[MACE-MPA-0 (machine-learned potential)] GaInAsSb (P3m1), point defect In(Sb)^{×} (next to 3 Ga and 1 In), 36-atom cell, μi = μi(pure element): formation energy E_f = 0.91 eV
[PET-MAD-S 1.6 (machine-learned potential)] TaGe2 (P3212), neutral H interstitial, 27-atom cell, Ge-rich: formation energy E_f = 0.95 eV
[MACE-MPA-0 (machine-learned potential)] TiSe (Pnma), point defect V(Ti)^{×}, 32-atom supercell, Ti-rich conditions: formation energy E_f = 0.70 eV
[DFT (LDA)] Re (P63/mmc), point defect Re(i)^{×}, 36-atom cell, μi = μi(pure element) (remark: doubtful: it includes the strain energy of another functional's geometry): formation energy E_f = 6.78 eV
[PET-OMat-S (machine-learned potential)] Cd3Be3S5Se (P3m1), neutral Cd vacancy (site 2 of 3), 36-atom cell, from the pure elements: formation energy E_f = 2.80 eV
[DFT (PBEsol)] Al4PAs3 (Amm2), point defect P(As)^{×} (site 2 of 2), 64-atom cell, μi = μi(pure element): formation energy E_f = -0.28 eV
[AM05] WSSe, neutral W vacancy in a sheet, 36-atom cell, from the pure elements (remark: doubtful: it includes the strain energy of another functional's geometry): formation energy E_f = 5.93 eV
[PET-MAD-S 1.6 (machine-learned potential)] Ti2CuAl (Pmmm), point defect Ti(Cu)^{×}, 32-atom cell, μi = μi(pure element): formation energy E_f = 0.63 eV